Calculated properties

* clean Ta(110) surface, surface Ta atom (bonded to 10 Ta, and to 2 C and 2 O of the adsorbate; level with the adsorbate-free surface's top heavy atom; one of 2 alike) beside the adsorbed product of the step W(CO)5* → W(CO)4* + CO* (earlier: W(CO)6 dissociates at its bond to CO), coverage 0.81 per nm²: r2SCAN+rVV10 (remark: the product may have lower forms) shortest bond length Ta-Ta 2.80 Å, longest bond length Ta-Ta 3.65 Å, shortest bond length Ta-C (to the adsorbate) 2.21 Å, longest bond length Ta-C (to the adsorbate) 2.22 Å, shortest bond length Ta-O (to the adsorbate) 2.21 Å, longest bond length Ta-O (to the adsorbate) 2.23 Å